An ordered monolayer of the amine C18H39N (R-NH2 → RNH2*, R = octadecyl) on clean Cu(111) was studied in BEEF-vdW on rev-vdW-DF2 geometries (remark: not checked against measurements; a small difference, which magnifies errors), where its reaction energy per added molecule (on going from 3.64 to 4.55 per nm², negative if favourable) equals -2.2 eV and its reaction energy per added molecule (on going from 4.55 to 5.21 per nm², negative if favourable) equals -1.1 eV. An inhibitor layer of aniline (bound by aniline + Cl* → C6H6N* + HCl) on α-cristobalite SiO2(101) with 4.9 Cl per nm² (1.63 nm² cell) was studied in optB88-vdW//r2SCAN+rVV10 (remark: r2SCAN+rVV10 missed its lab check on layers' densities and losses; this layer may not form), where its reaction energy per added molecule (from 0 to 0.6 per nm²) equals -0.01 eV, its reaction energy per added molecule (from 0.6 to 1.2 per nm²) equals -0.14 eV, its reaction energy per added molecule (from 1.2 to 1.8 per nm²) equals -0.20 eV, its reaction energy per added molecule (from 1.8 to 2.5 per nm²) equals -0.21 eV, its reaction energy per added molecule (from 2.5 to 3.1 per nm²) equals -0.02 eV and its reaction energy per added molecule (from 3.1 to 3.7 per nm²) equals -0.31 eV.